Simulation summary

Within rev-vdW-DF2, a 3-atom Zn nanocluster on the Si(100)-(2×1) surface whose dimer atoms are each terminated by one H (lowest total energy among the structures sampled, no cluster-surface reaction) (remark: the same calculation in r2SCAN+rVV10 missed its lab check) is found to have a cluster binding energy per atom vs. separated adatoms on the surface (positive = bound) of 0.10 eV, a binding energy of one atom to the rest of the adsorbed cluster, relative to an isolated adatom (positive if bound) of 0.21 eV, a formation energy per metal atom (reference: bulk metal) of 0.85 eV and a binding energy per atom relative to free atoms (positive = bound) of 0.25 eV.

In6 cluster on Pt(111) (lowest total energy among the structures sampled, no cluster-surface reaction) was studied in r²SCAN+rVV10 (remark: this method missed its lab check; a larger cell may hold a lower, longer shape; the program warned about an electronic state), where its cluster binding energy per atom vs. separated adatoms on the surface (positive = bound) equals -0.13 eV, its binding energy of one atom to the rest of the adsorbed cluster, relative to an isolated adatom (positive if bound) equals -0.20 eV, its binding energy per atom relative to free atoms (positive = bound) equals 4.05 eV, its dissociation energy into adsorbed 4-atom and 2-atom clusters equals -0.26 eV and its dissociation energy into adsorbed 3-atom and 3-atom clusters equals -0.32 eV.

Within rev-vdW-DF2, a 3-atom Ru cluster on hydroxylated monoclinic HfO2(-111), with 2.3 terminal OH and 2.3 bridging OH per nm² (lowest form found, unreacted with the surface) (remark: the same calculation in r2SCAN+rVV10 missed its lab check; the intact adatom is only metastable; rests on an intact structure that is metastable against reacting with the surface) is found to have a cluster binding energy per atom vs. separated adatoms on the surface (positive = bound) of 0.93 eV and a binding energy of one atom to the rest of the adsorbed cluster, relative to an isolated adatom (positive if bound) of 1.50 eV.

Within rev-vdW-DF2, rhodium cluster (n = 2) on a bare monoclinic-phase ZrO₂(1̄11) substrate (lowest total energy among the structures sampled, no cluster-surface reaction) (remark: the same calculation in r2SCAN+rVV10 missed its lab check; rests on an intact structure that is metastable against reacting with the surface) is found to have a cluster binding energy per atom vs. separated adatoms on the surface (positive = bound) of 0.74 eV and a binding energy of one atom to the rest of the adsorbed cluster, relative to an isolated adatom (positive if bound) of 1.47 eV.

Within RPBE, Fe6 cluster adsorbed on clean ZrN(100) (lowest total energy among the structures sampled, no cluster-surface reaction) (remark: the same calculation in r2SCAN+rVV10 missed its lab check; its magnetic state differs between methods) is found to have a cluster binding energy per atom vs. separated adatoms on the surface (positive = bound) of 0.82 eV, a binding energy of one atom to the rest of the adsorbed cluster, relative to an isolated adatom (positive if bound) of 1.09 eV, a formation energy per metal atom (reference: bulk metal) of 1.10 eV, a binding energy per atom relative to free atoms (positive = bound) of 3.17 eV, a dissociation energy into adsorbed 4-atom and 2-atom clusters of 1.86 eV and a dissociation energy into adsorbed 3-atom and 3-atom clusters of 2.48 eV.

Mg6 cluster on Mo(110) (lowest total energy among the structures sampled, no cluster-surface reaction) was studied in GGA-PBEsol (remark: the same calculation in r2SCAN+rVV10 missed its lab check; a larger cell may hold a lower, longer shape), where its cluster binding energy per atom vs. separated adatoms on the surface (positive = bound) equals 0.12 eV, its binding energy of one atom to the rest of the adsorbed cluster, relative to an isolated adatom (positive if bound) equals 0.20 eV, its formation energy per metal atom (reference: bulk metal) equals -0.62 eV, its binding energy per atom relative to free atoms (positive = bound) equals 2.34 eV, its dissociation energy into adsorbed 4-atom and 2-atom clusters equals 0.30 eV and its dissociation energy into adsorbed 3-atom and 3-atom clusters equals 0.30 eV.

Nb_6 cluster supported on a WSe₂ monolayer (lowest total energy among the structures sampled, no cluster-surface reaction) was studied in rev-vdW-DF2 (remark: the same calculation in r2SCAN+rVV10 missed its lab check; the intact adatom is only metastable), where its cluster binding energy per atom vs. separated adatoms on the surface (positive = bound) equals 2.95 eV and its binding energy of one atom to the rest of the adsorbed cluster, relative to an isolated adatom (positive if bound) equals 3.78 eV.

Within rev-vdW-DF2, a 2-atom cluster of copper on an α-cristobalite SiO₂(101) slab terminated with 4.9 single silanols nm⁻² (lowest total energy among the structures sampled, no cluster-surface reaction) (remark: the same calculation in r2SCAN+rVV10 missed its lab check; the intact adatom is only metastable) is found to have a cluster binding energy per atom vs. separated adatoms on the surface (positive = bound) of 1.16 eV and a binding energy of one atom to the rest of the adsorbed cluster, relative to an isolated adatom (positive if bound) of 2.33 eV.